| compound | space group | method | remark | formation energy from the elements [eV/atom] | measured |
|---|---|---|---|---|---|
| rock-salt ZrC | Fm-3m | r2SCAN-L | - | -1.02 | formation enthalpy -196.65 kJ/mol (298 K) |
| CdSbO2F | P2_1/m, no. 11 | MS-PBEl | doubtful: it includes the strain energy of another functional's geometry | -1.44 | - |
| ordered Mg0.375Hg0.125Zn0.5Te | P3m1, no. 156 | r2SCAN meta-GGA | - | -0.68 | - |
| PbOsF6 | R-3, no. 148 | BEEF-vdW | doubtful: it includes the strain energy of another functional's geometry | -2.00 | - |
| MnNbVO6 | P1, no. 1 | DFT (PBEsol) | - | -2.26 | - |
| Cs2K2ZnP2 | R-3m | rSCAN | doubtful: it includes the strain energy of another functional's geometry | -0.45 | - |
| RbCaSbI6 | P312, no. 149 | HSE06 hybrid DFT | - | -1.22 | - |
| ordered MoOBr3.5Cl0.5 | P1, no. 1 | rVV10 | - | -1.15 | - |
| Sc2GaC | P63/mmc | SevenNet-0 (machine-learned potential) | - | -0.59 | - |
| Cd2AlNO2 | Cmc2_1, no. 36 | HSE06 hybrid DFT | - | -1.29 | - |
| ordered GaP0.8Sb0.2 | Cm, no. 8 | DFT-LDA | - | -0.34 | - |
| SnGe2Se6 | C2/c | DFT (PBEsol) | - | -0.21 | - |
| Sr2PdPtSn6 | Amm2, no. 38 | DFT (PBEsol) | - | -0.64 | - |
| Sn2S3Te | C2/m | HSE06+D3(BJ) | - | -0.48 | - |
| ZrTaNb | P3m1, no. 156 | PBEsol+SOC | doubtful: it includes the strain energy of another functional's geometry | 0.07 | - |
| MgRuAs | P-62m, no. 189 | DFT (PBEsol) | - | -0.38 | - |